Simulation summary

* Hf5TaC4N2 (P-3m1), substitutional Na on the Hf site (NaHf) (site 3 of 3), 1-in-15 replacement: r2SCAN+D3(BJ)-ATM ΔE_sub 3.41 eV
* ordered In0.2Ga0.8As0.2Sb0.8 (Cm), neutral Cu in an interstitial position (Cu_i), 30-atom supercell: r²SCAN max. displacement of host atoms 0.071 Å
* SrIr2In2 (P4/nmm), neutral Ir vacancy (4-fold site), 30-atom cell, from the pure elements: optPBE-vdW (remark: doubtful: it includes the strain energy of another functional's geometry) formation enthalpy -0.28 eV
* ordered Hg0.5Zn0.5Se0.5Te0.5 (Pm), neutral Te vacancy (VTe) (next to 3 Hg and 1 Zn), 24-site supercell, all Δμ = 0 relative to the elemental phases: r2SCAN+D3(BJ) (remark: doubtful: it includes the strain energy of another functional's geometry) formation enthalpy 1.57 eV
* ScAuIn (P-6m2): PBEsol density of electronic states g(E) within roughly 0.2 eV on either side of the Fermi level 0.743 states/eV per atom, mean magnitude of the group velocity on the Fermi surface 4.453 10⁵ m/s, polycrystalline shear modulus in the Voigt-Reuss-Hill approximation 40.15 GPa, polycrystalline Young's modulus (Hill) 106.1 GPa, elastic stiffness constant C11 187.4 GPa, elastic stiffness constant C12 109.9 GPa
* ordered Ca3Ga0.5Al0.5 (I4/mmm), (100) surface plane, t_film = 10.5 Å: HISS work function Φ 2.86 eV
* TiPdP (Pnma): PBEsol bulk modulus B0 192 GPa
* CaIn2As2O7 (R32): r²SCAN calculated maximum bandgap in the neighbourhood of the Fermi energy 3.241 eV, calculated occupied-unoccupied gap 3.241 eV
* YNb2O6 (C2/m): r²SCAN unit cell dimension a 10.12 Å, b-axis lattice constant 3.833 Å, c lattice constant 7.092 Å, D_calc 5.035 g/cc, average nearest-neighbor distance ⟨dNN⟩ 1.950 Å, interaxial angle β in the conventional cell 117.2 deg
* K2NaI3 (Immm), (100) surface plane, t_film = 4.8 Å: PBEsol+D3(BJ) (remark: doubtful: it includes the strain energy of another functional's geometry) surface formation energy 0.33 J/m2
* TiW2AgAl5 (Fmm2), (010) surface, 13.5 Å film: SG4 work function Φ 4.41 eV
* In4Al3As4Sb3 (Imm2), neutral Al vacancy (VAl) (site 1 of 3), 28-atom supercell: r²SCAN mean outward NN displacement Δr around the defect -0.240 Å, max. displacement of host atoms 0.392 Å
* B1 cadmium(II) oxide, substitutional Cu on the Cd site (CuCd), 1-in-16 replacement: r²SCAN ΔE_sub 1.79 eV
* Zr4Ru7Si6 (Im-3m), neutral Ru vacancy (VRu) (12-fold site), 34-atom supercell: PBEsol density of electronic states g(E) within roughly 0.4 eV on either side of the Fermi level 0.625 states/eV per atom
* Ba2AuP (R-3m), (11-20) surface plane, t_film = 18.5 Å: PBEsol IP 3.27 eV
* Ga14PbAl10N25 (P1): SOGGA11-X calculated maximum bandgap in the neighbourhood of the Fermi energy 2.500 eV, calculated occupied-unoccupied gap 2.355 eV, maximum spin magnetic moment on a single atom 0.178 μ_B